Calculated properties

- Ga2Al5As5Bi2 (R3m): PET-OMat-S (machine-learned potential) formation energy -0.3 eV per atom
- AlTaC2 (P4/mmm, tetragonal): PBEsol volume 10 Å³ per atom
- BeSiBi2 (I-42d, tetragonal): SCAN+rVV10 formation energy 0.3 eV per atom
- BiLaCa2O6 (C2/m, monoclinic): r2SCAN density 5.736 g/cm³, mean distance to the nearest neighbour 2.177 Å, lattice constant a 10.20 Å, lattice constant b 6.046 Å, lattice constant c 5.882 Å, β of the conventional cell 123.2 °
- molybdenum mononitride (P63/mmc, hexagonal): HSE12s lowest optical phonon at the zone centre (negative if imaginary) 127.8 cm⁻¹
- Sn2Co2Sr (I4/mmm, tetragonal): r2SCAN volume 21 Å³ per atom
- GST124 (R3m, rhombohedral), +2% (0001) biaxial strain: rev-vdW-DF2 volume 32 Å³ per atom
- Zn6S3Se2Te (P3m1, trigonal), +0.75% (0001) biaxial strain: SevenNet-l3i5+D3(BJ) (machine-learned potential) (remark: without LO-TO splitting) highest zone-center phonon frequency 313 cm⁻¹